Compound; Symmetry; System; Functional; Remark; Result
tetragonal Pt₃NiAl₄ intermetallic; #123; Cu on the Pt site (Cu_Pt) (14-fold site), 1 in every 12 substituted; GAM; -; density of states within about 0.4 eV of the Fermi level 0.362 states/eV per atom
tetragonal MgIn₈ intermetallic; #139; -; r2SCAN+D3(BJ)-ATM; doubtful; density of states within about 0.4 eV of the Fermi level 0.435 states/eV per atom
tetragonal Ge2 Nb1 Si2 W1; #99; neutral Nb monovacancy (V_Nb), calculated in a cell of 24 atoms; r2SCAN+D3(BJ); -; density of states within about 0.4 eV of the Fermi level 0.331 states/eV per atom
T′-phase lanthanum cuprate; -; Se on the O site (Se_O) (4-fold site), 1 in every 20 substituted; EV93; -; density of states within about 0.4 eV of the Fermi level 0.297 states/eV per atom
ZrNi3Ge2Si2; Pm; neutral Ge vacancy (10-fold site), 32-atom cell; MGGAC; -; density of states within about 0.4 eV of the Fermi level 0.389 states/eV per atom
LaPt2AlSi; P4/nmm; neutral Pt vacancy (4-fold site), 40-atom cell; DFT (PBEsol); -; density of states within about 0.4 eV of the Fermi level 0.661 states/eV per atom
famatinite-type Cu₃AsSe₄; -; -; DFT (PBEsol); -; density of states within about 0.4 eV of the Fermi level 0.395 states/eV per atom
trigonal Al1 In1 N1 Sb1; #156; neutral Al antisite on the In site (Al_In), calculated in a cell of 36 atoms; DFT (r2SCAN); -; density of states within about 0.4 eV of the Fermi level 0.212 states/eV per atom
SrPt2GaGe; P4/nmm; -; hybrid DFT (HSE06); -; density of states within about 0.4 eV of the Fermi level 0.464 states/eV per atom
tetragonal cesium manganese arsenide CsMnAs; #129; -; DFT (PBEsol); doubtful: this method may have relaxed the cell to another structure than the given one; density of states within about 0.4 eV of the Fermi level 0.483 states/eV per atom
Ir12CoRu2; I4/m; -; BEEF-vdW; -; "density of states within about 0.4 eV of the Fermi level 1.020 states/eV per atom; spin polarisation near the Fermi level -1.92 %; largest spin moment on one atom 1.343 μB"
La3Te4; I-43d; -; DFT (PBEsol); -; density of states within about 0.4 eV of the Fermi level 0.759 states/eV per atom
tetragonal calcium platinum nickel silicide Ca₂Pt₃NiSi₄; #115; neutral Si self-interstitial (Siᵢ), calculated in a cell of 30 atoms; r2SCAN+SOC; -; density of states within about 0.4 eV of the Fermi level 0.381 states/eV per atom
orthorhombic Ge1 Sc4 Te3; #65; -; MGGAC; -; density of states within about 0.4 eV of the Fermi level 0.479 states/eV per atom
hexagonal hafnium germanide Hf₂Ge; #189; Zr on the Hf site (Zr_Hf) (11-fold site), 1 in every 18 substituted; DFT (PBEsol); -; density of states within about 0.4 eV of the Fermi level 0.542 states/eV per atom
FeCo3B4; Cmc21; -; DFT (PBEsol); -; "density of states within about 0.4 eV of the Fermi level 0.774 states/eV per atom; spin polarisation near the Fermi level -21.56 %; largest spin moment on one atom 0.425 μB; energy of mixing from FeB and CoB in the Pnma structure 20.61 meV/atom"